formula; space group; measured; functional; E_f [eV per atom]
HAsO₂; No. 29; -; r2SCAN+D4; -1.18
tetragonal SnBaF₄; -; -; r2SCAN+rVV10; -3.39
HgK; No. 2; formation enthalpy = -13.4 kcal/mol (triclinic, 298 K); DFT-r2SCAN; -0.27
Li₄PCl; No. 141; -; DFT-r2SCAN; -1.16
ZrHfLiCsS₅; No. 8; -; r2SCAN+rVV10; -1.76
LiSbP2Se6; P-31c; -; r2SCAN+rVV10; -0.40
Cs2MnVI6; Fm-3m; -; r2SCAN+U; -1.17
GaSiP; No. 8; -; DFT-HSE06; -0.23
IrSrSb; No. 109; -; DFT-r2SCAN; -0.68
Sn₂TeI₂; No. 166; -; rev-vdW-DF2; -0.42
Ag₂K₃Cl₅; No. 44; -; r2SCAN+rVV10; -1.61
LaYAg2; Fm-3m; -; DFT-r2SCAN; -0.27
Li2SnGe; I4/mmm; -; DFT-r2SCAN; -0.28
RhAgS₂; No. 227; -; DFT-r2SCAN; -0.34
ScH; No. 129; -; vdW-DF3-opt2; -0.50
BiLuTe; No. 129; -; r2SCAN+rVV10; -1.02
K2Ca(CO3)2; R-3m; -; DFT-r2SCAN; -2.17
AcPb₂SrO₆; No. 44; -; DFT-PBE; -1.89
VAg₂RbS₄; No. 121; -; r2SCAN+rVV10; -0.77
B1 LiH; -; formation enthalpy = -90.5 kJ/mol (298.15 K); vdW-DF-cx; -0.45
HfO(ClO2)2; C2221; -; DFT-r2SCAN; -1.12
SrHg2; Imma; -; DFT-r2SCAN; -0.56
PdPtHfS6; Cm; -; optB86b-vdW; -0.63
Sr4Ga3Al3O12Te; P-43n; -; DFT-r2SCAN; -2.80
BeBrCl; Cmmm; -; r2SCAN+rVV10; -1.37
Ti₃Ca₂O₈; No. 10; -; DFT-r2SCAN; -3.26
TiBF; No. 164; -; r2SCAN+rVV10; -2.14
KCrTe2; R-3m; -; DFT-r2SCAN; -0.81
Hf₂MgN₃; No. 160; -; DFT-PBEsol; -1.56
LiBaSb; P63/mmc; -; DFT-r2SCAN; -1.15
NaCsF₂; No. 225; -; r2SCAN+rVV10; -2.64
SnGeS2; Pmc21; -; r2SCAN+rVV10; -0.39